First-principles data

## a shorted capacitor of polar (Pca21) Hf0.5Zr0.5O2 (111) between Ru(0001) electrodes, 6 cation planes thick, ordered alloy, at -2% biaxial strain, hcp Ru strained to fit the film, abrupt single-domain model, polarization counted from cubic fluorite
HSE06 band edges on the r2SCAN+rVV10 line-up results
remark: this method missed its lab check
n-type SBH (polarization away from the interface): 2.21 eV
electron Schottky barrier height with polarization pointing toward the interface: 2.45 eV
EF − EV at the interface that the polarisation points away from: 3.57 eV
p-type SBH (polarization into the interface): 3.34 eV

## a shorted capacitor of wurtzite GaN (0001) between Mo-ended MoN(0001) electrodes, 8 cation planes thick, NiAs-type MoN strained to fit the film, single domain
PBEsol with a finer k-mesh on r2SCAN+rVV10 geometries results
remark: the same calculation in HSE06 missed its lab check; an interface reacted; carriers spilled into the film in r2SCAN+rVV10, so barriers and fields reflect a pinned band edge, not the interface; in GaN, electron barriers came out too high and hole barriers too low
n-type SBH (polarization away from the interface): -0.33 eV
electron Schottky barrier height with polarization pointing toward the interface: 0.20 eV
EF − EV at the interface that the polarisation points away from: 2.22 eV
p-type SBH (polarization into the interface): 1.69 eV

## NbN/o-HfO₂/NbN stack in short circuit ((001)-oriented Pca2_1 film, N-terminated (111) electrodes), monodomain film of 8 cation layers, rocksalt NbN electrodes strained to the film lattice, sharp interfaces, P relative to cubic fluorite
LDA on r2SCAN+rVV10 geometries results
remark: the same calculation in HSE06 missed its lab check; an electrode reconstructed
n-type SBH (polarization away from the interface): 2.68 eV
electron Schottky barrier height with polarization pointing toward the interface: 3.58 eV
EF − EV at the interface that the polarisation points away from: 1.72 eV
p-type SBH (polarization into the interface): 0.83 eV

## TiN/o-Hf₀.₅Zr₀.₅O₂/TiN stack in short circuit ((001)-oriented Pca2_1 film, Ti-terminated (111) electrodes), 8 cation planes thick, ordered alloy, at +2% biaxial strain, rock-salt TiN strained to fit the film, abrupt single-domain model, polarization counted from cubic fluorite
PBEsol with a finer k-mesh on r2SCAN+rVV10 geometries results
remark: the same calculation in HSE06 missed its lab check; a band edge is near the Fermi level in r2SCAN+rVV10, so carriers may spill into the film
n-type SBH (polarization away from the interface): 0.63 eV
electron Schottky barrier height with polarization pointing toward the interface: 0.27 eV
EF − EV at the interface that the polarisation points away from: 3.41 eV
p-type SBH (polarization into the interface): 3.76 eV

## hexagonal wurtzite Al₀.₆₇Sc₀.₃₃N(0001) slab between the Al-terminated (001) surfaces of two RhAl electrodes shorted together, 8 cation layers, cation-ordered alloy with the minority species in zigzag chains, CsCl-structured RhAl strained into lattice match with the film, sharp-interface monodomain model
LDA on r2SCAN+rVV10 geometries results
remark: the same calculation in HSE06 missed its lab check; the electrode is strained by up to 5.3%; a band edge may be pinned at the Fermi level
n-type SBH (polarization away from the interface): 0.19 eV
electron Schottky barrier height with polarization pointing toward the interface: 1.18 eV
EF − EV at the interface that the polarisation points away from: 2.71 eV
p-type SBH (polarization into the interface): 1.72 eV

## (0001)-oriented wurtzite Al₀.₇₅Sc₀.₂₅N between shorted (111)-oriented nickel electrodes, thickness 8 cation planes, cation-ordered alloy (zigzag chains of the less abundant cation), fcc-Ni strained in plane to the ferroelectric, atomically sharp interfaces, monodomain
RPBE on r2SCAN+rVV10 geometries results
remark: the same calculation in HSE06 missed its lab check
n-type SBH (polarization away from the interface): 1.85 eV
electron Schottky barrier height with polarization pointing toward the interface: 2.14 eV
EF − EV at the interface that the polarisation points away from: 1.90 eV
p-type SBH (polarization into the interface): 1.60 eV

## (001)-oriented polar orthorhombic Hf₀.₅Zr₀.₅O₂ (space group Pca2_1) between short-circuited (110)-oriented tungsten electrodes, 8 cation planes thick, ordered alloy, bcc W strained to fit the film, abrupt single-domain model, polarization counted from cubic fluorite, with Ti in place of all the outermost cations at its top interface, polarized away from the top interface
HSE06 band edges on the r2SCAN+rVV10 line-up results
remark: this method missed its lab check
n-type SBH (polarization away from the interface): 2.23 eV
electron Schottky barrier height with polarization pointing toward the interface: 2.40 eV
EF − EV at the interface that the polarisation points away from: 3.57 eV
p-type SBH (polarization into the interface): 3.41 eV

## a shorted capacitor of polar (Pca21) Hf0.5Zr0.5O2 (001) between Mo(110) electrodes, 8 cation planes thick, ordered alloy, bcc Mo strained to fit the film, abrupt single-domain model, polarization counted from cubic fluorite, with 1/2 O added for each outermost cation at its top interface, polarized away from the top interface
RPBE on r2SCAN+rVV10 geometries results
remark: the same calculation in HSE06 missed its lab check
n-type SBH (polarization away from the interface): 1.24 eV
electron Schottky barrier height with polarization pointing toward the interface: 1.22 eV
EF − EV at the interface that the polarisation points away from: 2.91 eV
p-type SBH (polarization into the interface): 2.93 eV